DFT results

1. Pd-substituted Co(0001) with 25% Pd in the first atomic layer: RPBE (remark: the added element's arrangement is assumed) Co d-band center relative to EF, topmost layer -1.40 eV, Pd d-band center relative to EF, topmost layer -2.59 eV